First-principles data

Formula, Theory, Remark, "Desorption rate constant at 200 °C, log10(k/s⁻¹)", "Desorption rate constant at 300 °C, log10(k/s⁻¹)", "Desorption rate constant at 400 °C, log10(k/s⁻¹)"
CpH adsorbed on Ru/Si-terminated CsCl-type RuSi(110), detailed balance with unit sticking on rev-vdW-DF2, this method missed its lab check on binding energies, 3.9, 6.3, 8.0